Calculated properties

When the surface dissociation step Hf(NH)F* + * → HfNF* + H* on Hf/N-terminated HfN(100) is calculated with rev-vdW-DF2 (remark: the barrier may be too low, as DFT didn't follow the whole path), the dTS(N-H), breaking bond is 1.50 Å, the magnitude of the imaginary vibrational wavenumber at the saddle point, slab kept rigid is 1256 cm⁻¹, the net Bader charge of the adsorbate at the transition state is -0.83 e and the ZPE difference between transition state and initial state is -0.12 eV.